{"formula": "PtGaAl4", "sg": "I41/amd", "xc": "r²SCAN", "remark": "metallic, and in good metals electrons carry most of the heat", "B/G": 1.85, "P-wave velocity VP [km/s]": 5.63, "transverse wave speed cT [km/s]": 3.16, "average speed of sound [km/s]": 3.51, "Debye temperature (ΘD) [K]": 402, "minimum lattice thermal conductivity [W/mK]": 0.98}
{"formula": "orthorhombic IrRh4Fe3", "sg": "Pmma", "xc": "r²SCAN", "net spin moment [Bohr magnetons per atom]": 0.00}
{"formula": "monoclinic GaBa4I2Br", "sg": "P2/m", "xc": "r2SCAN+rVV10", "Ba 5p electron count per atom (filled states)": 6.0, "band center ε_5p − EF of occupied Ba states [eV]": -14.66, "Ga 4s electron count per atom (filled states)": 1.7, "band center ε_4s − EF of occupied Ga states [eV]": -5.21, "Ga 4p electron count per atom (filled states)": 3.6, "band center ε_4p − EF of occupied Ga states [eV]": -0.54}
{"formula": "RbTlSnS3", "sg": "Cmcm", "xc": "r2SCAN+rVV10", "tin 5s band centre (filled states only, valence band top at zero) [eV]": -8.29, "Sn 5p electron count per atom (filled states)": 2.0, "S 3p electron count per atom (filled states)": 4.8, "sulfur 3p band centre (filled states only, valence band top at zero) [eV]": -1.87}
{"formula": "hexagonal AmB3F12", "sg": "P6_3/m", "xc": "r²SCAN", "nearest-neighbour bond length d(B–F) [Å]": 1.33, "nearest-neighbour bond length d(Am–F) [Å]": 2.41}
{"formula": "monoclinic MnSe2O5", "sg": "C2/c", "xc": "r2SCAN+U", "mean Bader effective charge QB of Mn [e]": 1.62, "mean Bader effective charge QB of Se [e]": 2.08, "mean Bader effective charge QB of O [e]": -1.16}
{"formula": "Ag4Ga5Al", "sg": "P2/m", "xc": "r²SCAN", "density of states at the Fermi level [per eV per atom]": 0.29}
{"formula": "tetragonal RuNi2Sc3", "sg": "P4/mmm", "xc": "r²SCAN", "formation energy from the elements [eV/atom]": -0.54}
{"formula": "monoclinic C6H6ClN", "sg": "P2_1/c", "xc": "r2SCAN with spin–orbit coupling", "spin-orbit-induced spin splitting in the valence band [meV]": 0.00, "linear spin-splitting coefficient for holes [eV Å]": 0.00, "magnitude of the conduction-band spin splitting [meV]": 0.00, "linear spin-splitting coefficient of the conduction band [eV Å]": 0.00}
{"formula": "tetragonal PtNaPS4", "sg": "I4/mcm", "xc": "r2SCAN shifted to the HSE06 gap", "ordinary index no at 589 nm (E ⊥ c)": 2.15, "refractive index along the c axis at 589 nm": 2.75}
{"formula": "hexagonal Fe3V2Ge", "sg": "P6_3/mmc", "xc": "r²SCAN", "volume per atom [Å^3/atom]": 12.9}
{"formula": "CoHf3Se6", "sg": "R-3", "xc": "r²SCAN", "nearest-neighbour bond length d(Co–Se) [Å]": 2.60, "nearest-neighbour bond length d(Hf–Se) [Å]": 2.68}
{"formula": "triclinic Pd13Ni2", "sg": "P-1", "xc": "r²SCAN", "C44 [GPa]": 48.2, "C55 [GPa]": 66.4, "C66 [GPa]": 56.0, "C14 [GPa]": -1.2, "C15 [GPa]": 10.6, "C16 [GPa]": -20.6}
{"formula": "monoclinic Pt8Ni2Mn", "sg": "C2/m", "xc": "r²SCAN", "density of states at the Fermi level [per eV per atom]": 0.80}
{"formula": "orthorhombic Ga3Rh2Sr", "sg": "Cmcm", "xc": "r²SCAN", "C44 [GPa]": 61.8, "C55 [GPa]": 38.2, "C66 [GPa]": 40.3}
{"formula": "orthorhombic Y3LaSb4", "sg": "Cmmm", "xc": "r2SCAN+rVV10", "perceptual lightness L*": 68, "CIELAB red-green coordinate a*": 0.00, "b* coordinate in CIELAB colour space": 1, "CIELAB chroma C*": 1}